Calculated properties

- Ge–Si bond oxidation in Ge(SiH3)(OH)2-SiH3 (SiGe cluster model) by aqueous H2O2, with 6 extra water molecules treated explicitly, 1 mol L⁻¹ etchant, oxidation via a multistep mechanism: ωB97M-V/SMD//B3LYP-D4 (remark: this method missed its lab check) electronic energy of the reactant complex relative to the separated reactants -51.0 kJ/mol, electronic energy of the first transition state relative to the separated reactants (Si-O forms and 3 H transfers) 27.3 kJ/mol, electronic energy of the first intermediate relative to the separated reactants (with the bond whole) -26.5 kJ/mol, electronic energy of the second intermediate relative to the separated reactants (with the bond broken and nothing in its place) -37.8 kJ/mol, electronic energy of the third transition state relative to the separated reactants (Ge-O forms, O-O breaks and 2 H transfers) 20.0 kJ/mol, electronic energy of the product complex relative to the separated reactants -500.6 kJ/mol